DFT results

crystal & space group & system & method & remark & specific surface energy [J/m^2] \\
\hline
hexagonal AgAl & P-6m2, hexagonal & (11-20) surface plane, film thickness 8.8 Å & DFT (r2SCAN) & doubtful: it includes the strain energy of another functional's geometry & 1.0 \\
tetragonal CdIn2Se4 (cadmium indium selenide) & I-42m, tetragonal & (101) surface plane, film thickness 15.5 Å & DFT-PBE & doubtful: it includes the strain energy of another functional's geometry & 0.5 \\